compound & space group & method & remark & result \\
\hline
Co2Ni3Pt5Cu6 & P1 & r²SCAN & - & calculated band gap 0.0 eV \\
Ga2SSeTe & Cm & SevenNet-0+D3(BJ) (machine-learned potential) & without LO-TO splitting & highest zone-center phonon 292 cm-1 \\